DFT results

| Formula | Symmetry | Case | Functional | Result |
|---|---|---|---|---|
| GeO4Si | I-4 | - | vdW-DF-cx | bulk modulus K 37 GPa |
| AsF6LiRb2 | Fm-3m | - | r2SCAN | atomic volume 14.6 Å3/atom |
| Co3Fe | P63/mmc | - | PBEsol | atomic volume 10.6 Å3/atom |
| OsHBr2Cl4 | C2/m | -1% biaxial strain in the (100) plane | rev-vdW-DF2 | max. atomic spin moment ms 1.831 μ_B; E(ε) − E(0) 0.762 meV per atom; average in-plane stress (tensile positive) -0.351 GPa |